RbHoSiSe4 in P21/m was studied in r2SCAN+rVV10, where its volume equals 28.1 Å3/atom.
Within r2SCAN meta-GGA, the cerium platinum germanide CePtGe<sub>2</sub> in Immm, No. 71 is found to have a volume of 20.3 Å3/atom.
Within r2SCAN+rVV10, PtLa<sub>8</sub>P<sub>3</sub>Te<sub>4</sub> in R-3m, No. 166 is found to have a volume of 30.7 Å3/atom.
colquiriite-type AlSrLiF<sub>6</sub> was studied in r2SCAN meta-GGA, where its volume equals 12.7 Å3/atom.
Hf<sub>6</sub>MnSn<sub>2</sub> intermetallic in P-62m, No. 189 was studied in r2SCAN meta-GGA, where its volume equals 21.1 Å3/atom.
Within r2SCAN+U, NiKAsF<sub>6</sub> in P3, No. 143 is found to have a volume of 15.6 Å3/atom.
the lanthanum gold germanide La<sub>3</sub>Au<sub>2</sub>Ge<sub>4</sub> in C2/m, No. 12 was studied in r2SCAN meta-GGA, where its volume equals 23.9 Å3/atom.
Within r2SCAN meta-GGA, ReCsCl<sub>2</sub>F<sub>6</sub> in P2<sub>1</sub>/c, No. 14 is found to have a volume of 21.1 Å3/atom.
Within r2SCAN meta-GGA, the yttrium carbide Y<sub>3</sub>C<sub>5</sub> in P4/mmm, No. 123 is found to have a volume of 15.0 Å3/atom.
the sodium promethium telluride NaPmTe<sub>2</sub> in R-3m, No. 166 was studied in r2SCAN+rVV10, where its volume equals 32.4 Å3/atom.
Li<sub>6</sub>HO<sub>5</sub>P in F-43m, No. 216 was studied in r2SCAN meta-GGA, where its volume equals 10.4 Å3/atom.
Within r2SCAN+rVV10, the cesium thallium lead bromide Cs<sub>3</sub>Tl<sub>3</sub>PbBr<sub>8</sub> in R-3m, No. 166 is found to have a volume of 43.0 Å3/atom.
Within r2SCAN meta-GGA, CoWY<sub>2</sub>Si<sub>2</sub>C in Cm, No. 8 is found to have a volume of 16.5 Å3/atom.
Sc2NiRu3 in R-3m was studied in r2SCAN meta-GGA, where its volume equals 15.5 Å3/atom.
the calcium yttrium selenide Ca<sub>5</sub>Y<sub>3</sub>Se<sub>8</sub> in R-3m, No. 166 was studied in r2SCAN+rVV10, where its volume equals 24.7 Å3/atom.
Within r2SCAN meta-GGA, the calcium titanium nickel arsenide Ca<sub>2</sub>TiNi<sub>3</sub>As<sub>4</sub> in P-4m2, No. 115 is found to have a volume of 17.1 Å3/atom.
ZrTiB4 in P6/mmm was studied in r2SCAN meta-GGA, where its volume equals 9.4 Å3/atom.
Within r2SCAN+U, the calcium chromium tungsten oxide Ca<sub>2</sub>CrWO<sub>6</sub> in P-1, No. 2 is found to have a volume of 11.4 Å3/atom.
Ni<sub>3</sub>Te<sub>2</sub>Se<sub>4</sub> in C2/m, No. 12 was studied in r2SCAN meta-GGA, where its volume equals 19.6 Å3/atom.
Within r2SCAN+rVV10, the cerium nickel bromide Ce<sub>6</sub>NiBr<sub>10</sub> in P-1, No. 2 is found to have a volume of 33.9 Å3/atom.
Ta3W4Cr in P4/mmm was studied in r2SCAN meta-GGA, where its volume equals 16.1 Å3/atom.
CuSc7S5 in Cmcm was studied in r2SCAN meta-GGA, where its volume equals 18.4 Å3/atom.
Within r2SCAN meta-GGA, TaRh<sub>2</sub>Zn intermetallic in Fm-3m, No. 225 is found to have a volume of 14.6 Å3/atom.
the barium silver sulfide BaAg<sub>3</sub>S<sub>3</sub> in P6<sub>3</sub>/m, No. 176 was studied in r2SCAN+rVV10, where its volume equals 25.4 Å3/atom.